| Compound | Case | Theory | Remark | ¹³⁹La isotropic hyperfine coupling constant [MHz] | Lanthanum-139 axial hyperfine parameter b (with A∥ = a + 2b) [MHz] |
|---|---|---|---|---|---|
| A-type La2O3 | substitutional silicon impurity at the lanthanum site complexed with a substitutional yttrium impurity at the lanthanum site, charge 0, spin 1/2, about Cs symmetry, nucleus: La with 7 O at 2.39 to 2.88 Å, 3.69 Å from the atom with the most spin, mean of 2 alike | PBEsol on HSE06 geometries | this charge is never the stable one; the isotropic part lacks core polarization | 30.5 | 9.43 |